Relaxed structures from a DFT study of the reaction O-SiMe2(NMe2)* + H2O → O-SiMe2(OH)* + HNMe2 (co-reactant's ligand exchange; following O-H* + SiMe2(NMe2)2 → O-SiMe2(NMe2)* + HNMe2; the grafted Si is bonded to one O of the surface) on amorphous InGaZnO4 with 6.9 OH per nm²

They can include metastable forms, forms that only their symmetry keeps from distorting, and reference structures, such as a clean host or a free molecule. Many lattices were held, and may come from another functional. Learned potentials proposed many of the starting structures, and made any amorphous part.

A slab (4 C, 12 Ga, 27 H, 12 In, 1 N, 56 O, 1 Si and 12 Zn atoms), relaxed in r2SCAN+rVV10 with the first 49 atoms held:
125
Lattice="10.829 0 0 0.3179 10.7511 0 0 0 27.5" pbc="T T F"
H 6.159 1.301 6.038
H 9.985 6.903 6
O 6.706 1.677 6.732
H 1.832 8.44 6.737
O 10.09 6.826 6.95
O 8.868 9.608 7.05
H 6.772 5.285 7.134
O 2.513 8.651 7.381
H 3.297 10.146 7.561
Zn 3.717 7.121 7.902
Zn 6.086 3.032 8.03
O 6.423 4.947 7.963
O 2.601 5.678 8.016
In 7.698 0.346 8.124
Zn 0.766 6.134 8.088
Ga 9.493 8.29 8.071
O 3.888 10.652 8.162
O 5.386 7.717 8.442
O 4.489 2.702 9.114
O 0.259 7.92 9.051
O 1.716 3.176 9.243
Zn 1.709 9.127 9.236
Ga 4.83 9.322 9.173
O 7.258 2.042 9.269
In 2.622 1.39 9.402
H 9.552 5.044 9.396
O 10.501 5.272 9.447
O 8.415 7.617 9.45
O 6.345 10.305 9.376
In 3.377 4.463 9.578
In 6.727 6.307 9.645
O 9.246 10.39 9.787
O 0.994 0.127 9.881
O 3.435 8.628 10.243
In 5.629 1.426 10.6
O 8.09 4.944 10.619
O 4.987 5.459 10.582
Ga 10.218 0.599 10.681
O 9.913 2.411 10.734
Zn 8.079 2.971 10.749
In 10.23 7.105 10.838
In 7.68 9.351 10.783
In 0.573 3.853 10.89
O 3.678 0.929 11.12
O 2.184 5.177 11.183
Zn 4.381 7.154 11.381
O 6.286 7.765 11.385
O 6.467 2.804 11.964
Zn 2.419 8.978 11.968
O 0.554 8.505 11.903
O 6.588 0.07 11.982
O 1.536 2.364 12.134
O 10.407 5.534 12.215
Zn 5.67 4.569 12.283
O 9.973 0.348 12.543
Ga 8.682 4.977 12.451
O 8.75 8.31 12.506
Ga 2.894 1.197 12.87
O 3.322 7.333 12.918
Ga 7.08 7.531 13.072
Ga 10.275 9.341 13.125
O 8.898 3.282 13.198
O 7.165 5.703 13.22
In 2.314 5.441 13.276
O 3.02 10.12 13.323
In 10.763 2.196 13.489
In 6.587 1.272 13.605
O 4.26 4.596 13.64
O 4.479 1.629 13.856
Zn 4.09 8.671 14.163
O 6.005 8.411 14.253
O 1.638 1.352 14.49
O 1.031 4.088 14.539
Ga 4.722 3.225 14.749
O 1.333 6.639 14.82
O 10.74 9.591 14.905
O 6.615 2.951 15.048
Ga 8.416 3.437 15.022
O 7.449 0.001 15.06
Zn 1.835 10.322 15.231
H 1.817 7.363 15.269
O 9.172 5.082 15.361
O 9.72 2.163 15.481
Ga 0.235 5.394 15.729
Ga 6.896 9.24 15.661
Zn 9.218 0.353 15.776
O 2.896 8.759 15.758
H 3.698 6.327 16.003
In 1.614 2.603 16.136
H 5.314 5.574 16.053
O 8.164 7.979 16.099
O 3.684 3.178 16.29
Zn 10.159 8.47 16.414
H 3.479 8.982 16.502
C 4.639 6.268 16.554
H 5.099 7.254 16.593
Ga 8.521 6.264 16.69
O 5.524 9.568 16.833
O 10.342 6.672 17.014
O 1.428 0.72 17.062
H 4.334 3.277 17.076
H 5.492 10.492 17.103
O 0.969 4.314 17.199
H 6.276 3.31 17.364
O 9.99 10.16 17.446
H 0.634 0.509 17.575
O 7.48 5.133 17.605
O 5.565 3.671 17.907
H 3.836 4.974 17.879
N 4.394 5.823 17.947
H 0.422 4.324 17.991
H 9.324 10.126 18.14
H 2.605 6.92 18.202
H 6.488 7.831 18.427
Si 6.178 5.247 18.648
C 3.587 6.826 18.676
H 4.1 7.786 18.651
C 6.553 7.057 19.201
H 7.586 7.05 19.573
H 3.465 6.508 19.712
H 5.933 7.389 20.042
H 6.726 3.522 20.338
C 6.15 4.452 20.353
H 5.124 4.158 20.606
H 6.528 5.099 21.148

A slab (4 C, 12 Ga, 27 H, 12 In, 1 N, 56 O, 1 Si and 12 Zn atoms), relaxed in r2SCAN+rVV10 with the first 49 atoms held:
125
Lattice="10.829 0 0 0.3179 10.7511 0 0 0 27.5" pbc="T T F"
H 6.159 1.301 6.038
H 9.985 6.903 6
O 6.706 1.677 6.732
H 1.831 8.44 6.737
O 10.09 6.826 6.95
O 8.868 9.608 7.05
H 6.772 5.285 7.134
O 2.513 8.651 7.381
H 3.297 10.146 7.561
Zn 3.717 7.121 7.902
Zn 6.086 3.032 8.03
O 6.423 4.947 7.963
O 2.601 5.678 8.016
In 7.698 0.346 8.124
Zn 0.766 6.134 8.088
Ga 9.493 8.29 8.071
O 3.888 10.652 8.162
O 5.386 7.717 8.442
O 4.489 2.702 9.114
O 0.259 7.92 9.051
O 1.716 3.176 9.243
Zn 1.709 9.127 9.236
Ga 4.83 9.322 9.173
O 7.258 2.042 9.269
In 2.622 1.39 9.402
H 9.552 5.044 9.396
O 10.501 5.272 9.447
O 6.345 10.305 9.376
O 8.415 7.617 9.45
In 3.377 4.463 9.578
In 6.727 6.307 9.645
O 9.246 10.389 9.787
O 0.994 0.127 9.881
O 3.435 8.629 10.243
In 5.629 1.426 10.6
O 8.09 4.944 10.619
O 4.987 5.459 10.582
Ga 10.218 0.599 10.681
O 9.913 2.411 10.734
Zn 8.079 2.971 10.749
In 10.23 7.105 10.838
In 7.68 9.351 10.783
In 0.573 3.853 10.89
O 3.678 0.929 11.12
O 2.184 5.177 11.183
Zn 4.381 7.154 11.381
O 6.287 7.765 11.385
O 6.467 2.804 11.964
Zn 2.419 8.977 11.968
O 0.551 8.512 11.896
O 6.577 0.065 11.977
O 1.532 2.349 12.127
O 10.41 5.541 12.216
Zn 5.668 4.569 12.283
Ga 8.685 4.987 12.443
O 9.972 0.354 12.547
O 8.748 8.312 12.505
Ga 2.885 1.186 12.869
O 3.308 7.329 12.908
Ga 7.074 7.539 13.073
Ga 10.274 9.345 13.121
O 8.909 3.284 13.177
O 7.172 5.707 13.225
In 2.304 5.442 13.285
O 3.018 10.11 13.336
In 10.77 2.206 13.5
In 6.551 1.258 13.601
O 4.261 4.611 13.641
O 4.455 1.639 13.863
Zn 4.069 8.626 14.188
O 5.994 8.416 14.251
O 1.622 1.347 14.499
O 1.007 4.069 14.511
Ga 4.721 3.24 14.748
O 1.354 6.596 14.867
O 10.73 9.583 14.903
O 6.596 2.952 15.021
Ga 8.378 3.427 14.97
O 7.745 10.743 15.042
Zn 1.837 10.313 15.243
H 1.86 7.302 15.328
O 9.146 5.046 15.381
O 9.652 2.158 15.514
Zn 9.196 0.322 15.747
Ga 6.861 9.248 15.671
Ga 0.242 5.352 15.763
O 2.864 8.72 15.761
H 5.031 5.997 15.862
In 1.666 2.611 16.138
O 8.132 8.001 16.134
O 3.722 3.163 16.298
Zn 10.165 8.467 16.426
H 3.404 8.886 16.547
Ga 8.504 6.277 16.634
C 4.819 6.344 16.882
H 5.01 7.42 16.923
O 5.538 9.637 16.872
H 5.39 10.588 16.925
O 10.306 6.662 16.995
O 1.481 0.713 17.057
H 4.247 3.493 17.129
H 3.748 6.194 17.062
O 0.892 4.236 17.217
H 9.42 2.735 17.364
O 10.011 10.168 17.429
H 0.703 0.51 17.597
O 7.389 5.248 17.646
H 6.687 2.637 17.754
H 0.132 4.007 17.801
H 8.659 3.844 18.143
O 9.406 3.22 18.213
Si 5.85 5.479 18.156
H 9.376 10.168 18.151
N 5.114 3.875 18.402
H 5.385 1.805 18.617
C 5.993 2.718 18.592
H 3.328 4.703 19.174
H 3.439 2.942 19.277
C 4.011 3.873 19.375
H 6.568 2.766 19.527
H 6.341 7.404 19.581
C 5.872 6.429 19.754
H 4.87 6.618 20.149
H 4.367 3.95 20.411
H 6.452 5.911 20.524

A slab (4 C, 12 Ga, 27 H, 12 In, 1 N, 56 O, 1 Si and 12 Zn atoms), relaxed in r2SCAN+rVV10 with the first 49 atoms held:
125
Lattice="10.829 0 0 0.3179 10.7511 0 0 0 27.5" pbc="T T F"
H 6.159 1.301 6.038
H 9.985 6.903 6
O 6.706 1.677 6.732
H 1.831 8.44 6.737
O 10.09 6.826 6.95
O 8.868 9.608 7.05
H 6.772 5.285 7.134
O 2.513 8.651 7.381
H 3.297 10.146 7.561
Zn 3.717 7.121 7.902
Zn 6.086 3.032 8.03
O 6.423 4.947 7.963
O 2.601 5.678 8.016
In 7.698 0.346 8.124
Zn 0.766 6.134 8.088
Ga 9.493 8.29 8.071
O 3.888 10.652 8.162
O 5.386 7.717 8.442
O 4.489 2.702 9.114
O 0.259 7.92 9.051
O 1.716 3.176 9.243
Zn 1.709 9.127 9.236
Ga 4.83 9.322 9.173
O 7.258 2.042 9.269
In 2.622 1.39 9.402
H 9.552 5.044 9.396
O 10.501 5.272 9.447
O 6.345 10.305 9.376
O 8.415 7.617 9.45
In 3.377 4.463 9.578
In 6.727 6.307 9.645
O 9.246 10.389 9.787
O 0.994 0.127 9.881
O 3.435 8.629 10.243
In 5.629 1.426 10.6
O 8.09 4.944 10.619
O 4.987 5.459 10.582
Ga 10.218 0.599 10.681
O 9.913 2.411 10.734
Zn 8.079 2.971 10.749
In 10.23 7.105 10.838
In 7.68 9.351 10.783
In 0.573 3.853 10.89
O 3.678 0.929 11.12
O 2.184 5.177 11.183
Zn 4.381 7.154 11.381
O 6.287 7.765 11.385
O 6.467 2.804 11.964
Zn 2.419 8.977 11.968
O 0.551 8.512 11.896
O 6.578 0.066 11.976
O 1.533 2.349 12.127
O 10.411 5.541 12.215
Zn 5.669 4.57 12.282
Ga 8.686 4.986 12.442
O 9.972 0.355 12.547
O 8.748 8.312 12.505
Ga 2.885 1.186 12.869
O 3.306 7.329 12.908
Ga 7.075 7.538 13.073
Ga 10.274 9.346 13.12
O 8.91 3.283 13.177
O 7.173 5.707 13.225
In 2.304 5.442 13.285
O 3.018 10.111 13.336
In 10.772 2.207 13.501
In 6.552 1.258 13.601
O 4.263 4.615 13.642
O 4.456 1.64 13.862
O 5.992 8.414 14.249
Zn 4.068 8.626 14.188
O 1.623 1.346 14.499
O 1.008 4.068 14.511
Ga 4.723 3.242 14.747
O 1.355 6.595 14.87
O 10.732 9.583 14.902
O 6.596 2.951 15.022
Ga 8.378 3.426 14.97
O 7.746 10.742 15.039
Zn 1.836 10.312 15.244
H 1.861 7.3 15.331
O 9.148 5.043 15.382
O 9.651 2.157 15.514
Zn 9.197 0.32 15.747
Ga 6.861 9.247 15.667
Ga 0.243 5.35 15.765
O 2.866 8.72 15.762
H 5.02 6.034 15.911
In 1.674 2.611 16.138
O 8.133 7.997 16.123
O 3.726 3.168 16.297
Zn 10.164 8.464 16.423
H 3.409 8.889 16.546
Ga 8.503 6.275 16.632
C 4.813 6.358 16.94
O 5.543 9.64 16.872
H 5.399 10.591 16.924
O 10.305 6.66 16.996
H 5.003 7.434 17.004
O 1.484 0.712 17.056
H 4.257 3.489 17.13
H 3.744 6.201 17.122
O 0.895 4.233 17.217
H 9.429 2.729 17.349
O 10.008 10.163 17.427
H 0.708 0.512 17.6
O 7.392 5.245 17.648
H 6.7 2.629 17.729
H 0.133 3.999 17.799
H 8.669 3.83 18.139
H 9.373 10.164 18.15
O 9.413 3.204 18.204
Si 5.859 5.463 18.181
N 5.125 3.854 18.399
H 5.4 1.782 18.582
C 6.007 2.695 18.57
H 3.339 4.665 19.19
H 3.458 2.904 19.27
C 4.027 3.835 19.377
H 6.583 2.73 19.505
H 6.377 7.343 19.66
C 5.901 6.369 19.805
H 4.904 6.553 20.215
H 4.387 3.9 20.412
H 6.482 5.822 20.555

A slab (4 C, 12 Ga, 27 H, 12 In, 1 N, 56 O, 1 Si and 12 Zn atoms), relaxed in r2SCAN+rVV10 with the first 49 atoms held:
125
Lattice="10.829 0 0 0.3179 10.7511 0 0 0 27.5" pbc="T T F"
H 6.159 1.301 6.038
H 9.985 6.903 6
O 6.706 1.677 6.732
H 1.831 8.44 6.737
O 10.09 6.826 6.95
O 8.868 9.608 7.05
H 6.772 5.285 7.134
O 2.513 8.651 7.381
H 3.297 10.146 7.561
Zn 3.717 7.121 7.902
Zn 6.086 3.032 8.03
O 6.423 4.947 7.963
O 2.601 5.678 8.016
In 7.698 0.346 8.124
Zn 0.766 6.134 8.088
Ga 9.493 8.29 8.071
O 3.888 10.652 8.162
O 5.386 7.717 8.442
O 4.489 2.702 9.114
O 0.259 7.92 9.051
O 1.716 3.176 9.243
Zn 1.709 9.127 9.236
Ga 4.83 9.322 9.173
O 7.258 2.042 9.269
In 2.622 1.39 9.402
H 9.552 5.044 9.396
O 10.501 5.272 9.447
O 6.345 10.305 9.376
O 8.415 7.617 9.45
In 3.377 4.463 9.578
In 6.727 6.307 9.645
O 9.246 10.389 9.787
O 0.994 0.127 9.881
O 3.435 8.629 10.243
In 5.629 1.426 10.6
O 8.09 4.944 10.619
O 4.987 5.459 10.582
Ga 10.218 0.599 10.681
O 9.913 2.411 10.734
Zn 8.079 2.971 10.749
In 10.23 7.105 10.838
In 7.68 9.351 10.783
In 0.573 3.853 10.89
O 3.678 0.929 11.12
O 2.184 5.177 11.183
Zn 4.381 7.154 11.381
O 6.287 7.765 11.385
O 6.467 2.804 11.964
Zn 2.419 8.977 11.968
O 0.555 8.509 11.895
O 6.588 0.071 11.975
O 1.54 2.351 12.124
O 10.405 5.541 12.217
Zn 5.667 4.569 12.289
Ga 8.679 4.983 12.447
O 9.972 0.35 12.541
O 8.752 8.314 12.501
Ga 2.897 1.188 12.873
O 3.31 7.322 12.913
Ga 7.078 7.544 13.073
Ga 10.277 9.344 13.116
O 8.905 3.287 13.185
O 7.17 5.714 13.229
In 2.308 5.434 13.29
O 3.026 10.107 13.335
In 10.775 2.195 13.485
In 6.577 1.271 13.596
O 4.26 4.59 13.648
O 4.477 1.626 13.864
O 6 8.446 14.236
Zn 4.076 8.621 14.184
O 1.649 1.352 14.492
O 1.01 4.074 14.523
Ga 4.725 3.221 14.761
O 1.35 6.599 14.872
O 10.757 9.589 14.891
O 7.455 0.013 15.042
O 6.61 2.953 15.038
Ga 8.412 3.39 14.997
Zn 1.862 10.314 15.223
H 1.861 7.302 15.331
O 9.14 5.023 15.426
O 9.72 2.135 15.461
Ga 6.888 9.266 15.649
Zn 9.227 0.33 15.763
Ga 0.239 5.349 15.769
H 5.131 5.926 15.761
O 2.88 8.72 15.764
O 8.171 8.004 16.039
In 1.606 2.593 16.145
O 3.695 3.142 16.299
Zn 10.203 8.463 16.389
Ga 8.509 6.304 16.62
H 3.412 8.885 16.555
C 4.851 6.306 16.752
H 5.009 7.388 16.759
H 3.775 6.132 16.877
O 5.607 9.607 16.91
O 10.314 6.672 17.003
H 5.423 10.551 16.96
O 1.47 0.69 17.056
H 4.218 3.475 17.105
O 0.841 4.216 17.225
O 10.012 10.142 17.432
H 0.682 0.476 17.577
H 6.864 2.813 17.792
O 7.406 5.391 17.752
H 10.934 4.088 17.868
Si 5.819 5.541 18.132
H 9.35 10.115 18.129
N 5.174 3.908 18.405
H 5.569 1.848 18.516
C 6.113 2.799 18.584
H 8.724 4.452 18.612
O 9.56 4.115 18.998
H 3.33 4.611 19.159
H 3.565 2.864 19.276
C 4.07 3.834 19.369
H 6.066 7.565 19.478
H 6.624 2.827 19.557
H 9.857 4.839 19.56
C 5.657 6.568 19.676
H 4.617 6.702 19.986
H 4.409 3.942 20.409
H 6.209 6.136 20.517

A slab (4 C, 12 Ga, 27 H, 12 In, 1 N, 56 O, 1 Si and 12 Zn atoms), relaxed in r2SCAN+rVV10 with the first 49 atoms held:
125
Lattice="10.829 0 0 0.3179 10.7511 0 0 0 27.5" pbc="T T F"
H 6.159 1.301 6.038
H 9.985 6.903 6
O 6.706 1.677 6.732
H 1.832 8.44 6.737
O 10.09 6.826 6.95
O 8.868 9.608 7.05
H 6.772 5.285 7.134
O 2.513 8.651 7.381
H 3.297 10.146 7.561
Zn 3.717 7.121 7.902
Zn 6.086 3.032 8.03
O 6.423 4.947 7.963
O 2.601 5.678 8.016
In 7.698 0.346 8.124
Zn 0.766 6.134 8.088
Ga 9.493 8.29 8.071
O 3.888 10.652 8.162
O 5.386 7.717 8.442
O 4.489 2.702 9.114
O 0.259 7.92 9.051
O 1.716 3.176 9.243
Zn 1.709 9.127 9.236
Ga 4.83 9.322 9.173
O 7.258 2.042 9.269
In 2.622 1.39 9.402
H 9.552 5.044 9.396
O 10.501 5.272 9.447
O 8.415 7.617 9.45
O 6.345 10.305 9.376
In 3.377 4.463 9.578
In 6.727 6.307 9.645
O 9.246 10.39 9.787
O 0.994 0.127 9.881
O 3.435 8.628 10.243
In 5.629 1.426 10.6
O 8.09 4.944 10.619
O 4.987 5.459 10.582
Ga 10.218 0.599 10.681
O 9.913 2.411 10.734
Zn 8.079 2.971 10.749
In 10.23 7.105 10.838
In 7.68 9.351 10.783
In 0.573 3.853 10.89
O 3.678 0.929 11.12
O 2.184 5.177 11.183
Zn 4.381 7.154 11.381
O 6.286 7.765 11.385
O 6.467 2.804 11.964
Zn 2.419 8.978 11.968
O 0.553 8.512 11.894
O 6.582 0.068 11.977
O 1.54 2.347 12.122
O 10.406 5.542 12.217
Zn 5.667 4.57 12.289
Ga 8.679 4.986 12.444
O 9.97 0.351 12.54
O 8.748 8.313 12.504
Ga 2.903 1.189 12.874
O 3.308 7.321 12.914
Ga 7.075 7.541 13.076
Ga 10.273 9.345 13.115
O 8.907 3.295 13.186
O 7.168 5.712 13.225
In 2.305 5.434 13.285
O 3.037 10.105 13.334
In 10.776 2.194 13.486
In 6.583 1.272 13.596
O 4.263 4.603 13.657
O 4.48 1.637 13.867
Zn 4.077 8.62 14.189
O 5.999 8.425 14.256
O 1.655 1.349 14.491
O 1.009 4.056 14.508
Ga 4.743 3.233 14.765
O 1.291 6.604 14.84
O 10.756 9.592 14.889
O 7.466 0.001 15.027
O 6.621 2.95 15.035
Ga 8.415 3.403 15
Zn 1.86 10.316 15.224
H 1.81 7.3 15.304
O 9.141 5.05 15.409
O 9.718 2.142 15.453
Ga 0.212 5.326 15.729
O 2.844 8.699 15.744
Ga 6.901 9.259 15.653
Zn 9.228 0.341 15.761
H 4.796 6.018 15.959
O 8.188 7.995 16.039
In 1.663 2.599 16.136
O 3.729 3.162 16.312
Zn 10.174 8.47 16.373
Ga 8.487 6.289 16.644
H 3.336 8.814 16.568
O 5.649 9.622 16.933
C 4.679 6.412 16.977
O 10.313 6.675 17.033
H 4.927 7.477 16.964
H 5.461 10.567 16.966
O 1.493 0.702 17.056
H 4.255 3.505 17.134
O 0.758 4.174 17.171
H 3.622 6.322 17.254
O 10.001 10.145 17.433
H 0.704 0.506 17.583
O 7.304 5.394 17.656
H 6.847 2.858 17.88
H 1.01 4.624 18.006
H 9.319 10.118 18.111
Si 5.781 5.562 18.196
N 5.118 3.923 18.421
H 0.435 6.432 18.405
H 5.531 1.865 18.541
C 6.06 2.822 18.634
O 1.11 6.071 19.043
H 3.301 4.677 19.198
H 3.465 2.91 19.25
C 4.004 3.858 19.376
H 6.522 2.856 19.632
H 6.216 7.467 19.676
C 5.779 6.473 19.821
H 0.685 6.084 19.906
H 4.769 6.618 20.215
H 4.346 3.915 20.419
H 6.371 5.953 20.581

A slab (4 C, 12 Ga, 25 H, 12 In, 1 N, 55 O, 1 Si and 12 Zn atoms), relaxed in r2SCAN+rVV10 with the first 49 atoms held:
122
Lattice="10.829 0 0 0.3179 10.7511 0 0 0 27.5" pbc="T T F"
H 6.159 1.301 6.038
H 9.985 6.903 6
O 6.706 1.677 6.732
H 1.832 8.44 6.737
O 10.09 6.826 6.95
O 8.868 9.608 7.05
H 6.772 5.285 7.134
O 2.513 8.651 7.381
H 3.297 10.146 7.561
Zn 3.717 7.121 7.902
Zn 6.086 3.032 8.03
O 6.423 4.947 7.963
O 2.601 5.678 8.016
In 7.698 0.346 8.124
Zn 0.766 6.134 8.088
Ga 9.493 8.29 8.071
O 3.888 10.652 8.162
O 5.386 7.717 8.442
O 4.489 2.702 9.114
O 0.259 7.92 9.051
O 1.716 3.176 9.243
Zn 1.709 9.127 9.236
Ga 4.83 9.322 9.173
O 7.258 2.042 9.269
In 2.622 1.39 9.402
H 9.552 5.044 9.396
O 10.501 5.272 9.447
O 8.415 7.617 9.45
O 6.345 10.305 9.376
In 3.377 4.463 9.578
In 6.727 6.307 9.645
O 9.246 10.39 9.787
O 0.994 0.127 9.881
O 3.435 8.628 10.243
In 5.629 1.426 10.6
O 8.09 4.944 10.619
O 4.987 5.459 10.582
Ga 10.218 0.599 10.681
O 9.913 2.411 10.734
Zn 8.079 2.971 10.749
In 10.23 7.105 10.838
In 7.68 9.351 10.783
In 0.573 3.853 10.89
O 3.678 0.929 11.12
O 2.184 5.177 11.183
Zn 4.381 7.154 11.381
O 6.286 7.765 11.385
O 6.467 2.804 11.964
Zn 2.419 8.978 11.968
O 0.554 8.509 11.895
O 6.585 0.07 11.975
O 1.54 2.361 12.132
O 10.406 5.539 12.217
Zn 5.668 4.57 12.289
Ga 8.679 4.983 12.446
O 9.972 0.348 12.541
O 8.75 8.312 12.503
Ga 2.899 1.189 12.872
O 3.313 7.324 12.913
Ga 7.076 7.541 13.075
Ga 10.276 9.341 13.119
O 8.906 3.287 13.186
O 7.17 5.712 13.226
In 2.309 5.44 13.286
O 3.028 10.108 13.332
In 10.769 2.192 13.485
In 6.578 1.271 13.595
O 4.262 4.6 13.653
O 4.476 1.635 13.86
O 5.997 8.432 14.246
Zn 4.076 8.624 14.188
O 1.645 1.35 14.489
O 1.018 4.079 14.544
Ga 4.736 3.228 14.761
O 1.304 6.634 14.821
O 10.75 9.59 14.895
O 7.454 0.008 15.035
O 6.616 2.949 15.032
Ga 8.412 3.401 15.001
Zn 1.849 10.321 15.224
H 1.827 7.324 15.288
O 9.146 5.034 15.414
O 9.72 2.142 15.466
Ga 0.225 5.381 15.745
Ga 6.889 9.262 15.653
Zn 9.22 0.334 15.757
O 2.856 8.725 15.753
H 4.884 5.975 15.866
O 8.174 8.006 16.048
In 1.635 2.607 16.129
O 3.713 3.135 16.3
Zn 10.181 8.463 16.398
Ga 8.49 6.293 16.634
H 3.373 8.865 16.558
C 4.702 6.359 16.878
H 4.911 7.433 16.875
O 5.607 9.627 16.905
H 5.428 10.574 16.939
O 10.303 6.664 17.011
O 1.459 0.725 17.067
H 4.233 3.483 17.116
H 3.635 6.229 17.093
O 0.943 4.293 17.2
O 10.005 10.154 17.434
H 0.656 0.511 17.566
O 7.314 5.384 17.651
H 6.862 2.856 17.859
H 0.418 4.306 18.007
Si 5.777 5.547 18.15
H 9.333 10.119 18.121
N 5.127 3.908 18.404
H 5.548 1.852 18.503
C 6.072 2.809 18.609
H 3.295 4.633 19.162
H 3.496 2.877 19.25
C 4.017 3.836 19.361
H 6.529 2.833 19.61
H 6.134 7.503 19.577
C 5.725 6.502 19.747
H 4.708 6.629 20.13
H 4.355 3.921 20.403
H 6.325 6.021 20.526

A slab (2 C, 12 Ga, 20 H, 12 In, 56 O, 1 Si and 12 Zn atoms), relaxed in r2SCAN+rVV10 with the first 49 atoms held:
115
Lattice="10.829 0 0 0.3179 10.7511 0 0 0 27.5" pbc="T T F"
H 6.159 1.301 6.038
H 9.985 6.903 6
O 6.706 1.677 6.732
H 1.831 8.44 6.737
O 10.09 6.826 6.95
O 8.868 9.608 7.05
H 6.772 5.285 7.134
O 2.513 8.651 7.381
H 3.297 10.146 7.561
Zn 3.717 7.121 7.902
Zn 6.086 3.032 8.03
O 6.423 4.947 7.963
O 2.601 5.678 8.016
In 7.698 0.346 8.124
Zn 0.766 6.134 8.088
Ga 9.493 8.29 8.071
O 3.888 10.652 8.162
O 5.386 7.717 8.442
O 4.489 2.702 9.114
O 0.259 7.92 9.051
O 1.716 3.176 9.243
Zn 1.709 9.127 9.236
Ga 4.83 9.322 9.173
O 7.258 2.042 9.269
In 2.622 1.39 9.402
H 9.552 5.044 9.396
O 10.501 5.272 9.447
O 6.345 10.305 9.376
O 8.415 7.617 9.45
In 3.377 4.463 9.578
In 6.727 6.307 9.645
O 9.246 10.389 9.787
O 0.994 0.127 9.881
O 3.435 8.629 10.243
In 5.629 1.426 10.6
O 8.09 4.944 10.619
O 4.987 5.459 10.582
Ga 10.218 0.599 10.681
O 9.913 2.411 10.734
Zn 8.079 2.971 10.749
In 10.23 7.105 10.838
In 7.68 9.351 10.783
In 0.573 3.853 10.89
O 3.678 0.929 11.12
O 2.184 5.177 11.183
Zn 4.381 7.154 11.381
O 6.287 7.765 11.385
O 6.467 2.804 11.964
Zn 2.419 8.977 11.968
O 0.558 8.513 11.885
O 6.558 0.058 11.99
O 1.554 2.371 12.118
O 10.4 5.537 12.218
Zn 5.646 4.549 12.296
Ga 8.677 4.968 12.445
O 9.943 0.338 12.527
O 8.755 8.301 12.481
Ga 2.915 1.214 12.891
O 3.297 7.318 12.901
Ga 7.096 7.518 13.067
Ga 10.271 9.332 13.106
O 8.909 3.287 13.213
O 7.173 5.69 13.233
In 2.307 5.412 13.282
O 3.091 10.106 13.319
In 10.751 2.174 13.427
In 6.504 1.269 13.613
O 4.263 4.624 13.672
O 4.446 1.733 13.919
Zn 4.102 8.616 14.15
O 6 8.324 14.284
O 1.59 1.285 14.436
O 0.953 4.053 14.52
O 1.358 6.584 14.849
Ga 4.76 3.332 14.892
O 10.783 9.583 14.863
Ga 8.425 3.362 15.03
O 7.766 10.735 15.012
O 6.64 2.884 15.06
Zn 1.891 10.254 15.193
H 1.892 7.265 15.315
O 9.768 2.113 15.481
O 9.13 4.974 15.546
H 5.254 5.869 15.607
Ga 6.935 9.213 15.634
Zn 9.216 0.302 15.725
Ga 0.236 5.351 15.755
O 2.925 8.662 15.75
O 8.285 7.987 15.875
In 1.41 2.494 16.095
O 5.314 5.121 16.219
O 3.51 3.057 16.292
Zn 10.265 8.45 16.355
H 3.473 8.84 16.53
Ga 8.551 6.348 16.668
H 3.526 3.841 16.854
O 5.641 9.488 16.892
O 1.385 0.608 17.02
O 10.374 6.672 17.007
H 5.561 10.419 17.127
O 0.96 4.25 17.197
O 10 10.12 17.406
H 0.589 0.338 17.507
Si 5.801 5.364 17.823
O 7.345 5.827 17.882
H 6.124 2.927 17.973
H 0.475 4.319 18.026
H 4.878 7.622 18.133
H 9.341 10.061 18.105
H 3.624 6.387 18.4
C 5.648 3.687 18.602
C 4.679 6.634 18.564
H 4.62 3.369 18.79
H 6.171 3.702 19.563
H 4.842 6.711 19.643
